Simulation summary

(010) HfNb3C2N2 surface in Cm, d_slab = 6.1 Å by r²SCAN (remark: doubtful: the cells may differ in a second way, such as a distortion that only some of them made, so their differences needn't come from the stated change) => E_surf 2.9 J/m2
(10-10) MgAu4CuAl2 surface in R-3m, d_slab = 6.4 Å by HSE (remark: doubtful: it includes the strain energy of another functional's geometry) => E_surf 1.0 J/m2
Hf3Co2Cu in P4/mmm, (110) surface, 4.4 Å film by r²SCAN => E_surf 1.7 J/m2
ZrRuAl in Cmcm, (100) surface, 8.2 Å film by optPBE-vdW (remark: doubtful: it includes the strain energy of another functional's geometry) => E_surf 2.0 J/m2
(010) TaPt5 surface in Cmmm, d_slab = 5.9 Å by GGA-PBEsol => E_surf 1.9 J/m2
(100) YAu2Ga2 surface in P4/nmm, d_slab = 4.3 Å by r²SCAN (remark: doubtful: the cells may differ in a second way, such as a distortion that only some of them made, so their differences needn't come from the stated change) => E_surf 1.1 J/m2
(10-10) Y3RhIn2Al3 surface in P-62m, d_slab = 18.5 Å by optB88-vdW (remark: doubtful: it includes the strain energy of another functional's geometry) => E_surf 1.2 J/m2
(10-10) Ca3STe2 surface in P63/mmc, d_slab = 3.7 Å by r²SCAN+SOC => E_surf 0.7 J/m2
(110) WRu2Zn surface in Fm-3m, d_slab = 8.6 Å by r²SCAN => E_surf 2.7 J/m2
(010) Y6Au5Sn surface in Cmmm, d_slab = 7.6 Å by GGA-PBEsol => E_surf 1.1 J/m2
(10-10) Y2Ni3Cu surface in P63/mmc, d_slab = 13.2 Å by LDA (remark: doubtful: it includes the strain energy of another functional's geometry) => E_surf 1.6 J/m2
MgScGa in Pnma, (100) surface, 13.0 Å film by GGA-PBEsol => E_surf 1.4 J/m2
MgYSc2Zn4 in R-3m, (10-10) surface, 5.4 Å film by GGA-PBEsol => E_surf 1.3 J/m2
(100) Ag5F3Br2 surface in C2/m, d_slab = 5.1 Å by HSEsol+SOC (remark: doubtful: it includes the strain energy of another functional's geometry) => E_surf 0.2 J/m2
(001) PdAgF4 surface in P21/c, d_slab = 11.2 Å by GGA-PBEsol => E_surf 0.3 J/m2
Ca6NiAs2 in P-62m, (10-10) surface, 20.4 Å film by HISS (remark: doubtful: it includes the strain energy of another functional's geometry) => E_surf 0.4 J/m2
(110) TaW2Mo8 surface in C2/m, d_slab = 4.1 Å by EAM (force field) => E_surf 2.7 J/m2
TaIrZn2 in I-4m2, (100) surface, 10.4 Å film by mBEEF (remark: doubtful: it includes the strain energy of another functional's geometry) => E_surf 2.0 J/m2
La5Pt2 in C2/c, (001) surface, 10.8 Å film by r²SCAN => E_surf 0.9 J/m2
(001) VW2 surface in I4/mmm, d_slab = 4.6 Å by r²SCAN+rVV10+SOC => E_surf 4.7 J/m2
(11-20) ordered Mg0.2Cd0.8Se0.4Te0.6 surface in R3m, d_slab = 8.9 Å by GGA-PBEsol => E_surf 0.3 J/m2
In2SbBi in I-42d, (110) surface, 9.4 Å film by SCAN (remark: doubtful: it includes the strain energy of another functional's geometry) => E_surf 0.4 J/m2
(110) Y3AgZn2 surface in P4/mmm, d_slab = 10.0 Å by PET-OMAD-S (machine-learned potential) => E_surf 1.0 J/m2
(010) BiSO3F surface in P21/m, d_slab = 14.2 Å by SevenNet-l3i5 (machine-learned potential) => E_surf 0.3 J/m2
(10-10) WRh3 surface in P63/mmc, d_slab = 9.4 Å by r²SCAN+SOC (remark: doubtful: it includes the strain energy of another functional's geometry) => E_surf 2.6 J/m2
(110) TiIrCuAl surface in F-43m, d_slab = 8.5 Å by PET-OMAD-S (machine-learned potential) => E_surf 1.8 J/m2
(100) RbMnSe2 surface in I-4m2, d_slab = 5.9 Å by HSE (remark: doubtful: it includes the strain energy of another functional's geometry) => E_surf 0.4 J/m2
(010) SrZnSn2 surface in P21/m, d_slab = 4.5 Å by BEEF-vdW (remark: doubtful: it includes the strain energy of another functional's geometry) => E_surf 0.5 J/m2
FeCoPt in I4mm, (110) surface, 5.7 Å film by GGA-PBEsol => E_surf 2.5 J/m2
Hf4Fe in I4/m, (100) surface, 3.8 Å film by r²SCAN+rVV10 (remark: doubtful: it includes the strain energy of another functional's geometry) => E_surf 2.3 J/m2
Pd7InGe2 in I4/mmm, (100) surface, 4.0 Å film by GGA-PBEsol => E_surf 1.5 J/m2
(10-11) Tl2CrF6 surface in P-3m1, d_slab = 10.4 Å by CHGNet 0.3.0 (machine-learned potential) => E_surf 0.1 J/m2